HSE06 predicts that hexagonal CsCuCl₃ (space group P6₁22, no. 178) has a calculated smallest direct band-gap energy E_g,dir of 2.77 eV. In the lab, CsCuCl3 (hexagonal, P6122) shows an optical gap of 2.2 eV (film, 298 K, direct, UV-Vis Tauc plot).
r²SCAN predicts that Zr2RuPt5 (space group Pbam) has an unscreened plasma energy of the conduction electrons of 3.63 eV, a lowest principal unscreened plasma frequency of 3.46 eV, a lowest-energy plasmon of 13.03 eV, a solar absorptance of an opaque sample of 44 %, a luminous transmittance of a 10 nm thick film of 15 % and a width of the hyperbolic region of 0.00 eV.